DFT results

Crystal, System, Theory, Result
transition state for CH₃C(O)OH + cyclo[OSiH₂OSiH₂OSiH₂] → CH₃C(O)OSiH₂OSiH₂OSiH₂OH in the gas phase, singlet path; second reactant: a molecular model of a siloxane ring of three Si; surface modeled: silica, ωB97X-D3(BJ), H-O distance (breaking bond) 1.42 Å; H-O Mayer bond order (breaking bond) 0.31; Si-O distance (breaking bond) 1.96 Å; Si-O Mayer bond order (breaking bond) 0.56; H-O distance (forming bond) 1.05 Å; H-O Mayer bond order (forming bond) 0.71
transition state of the gas-phase reaction Si(CH3)3(OCH3) + cyclo[NHSiH2NHSiH2] → Si(CH3)3(cyclo[NSiH2NHSiH2]) + CH3OH, singlet path; second reactant: a molecular model of a silazane ring of two Si; surface modeled: silicon nitride, ωB97X-D3(BJ), H-O distance (forming bond) 1.33 Å; H-O Mayer bond order (forming bond) 0.34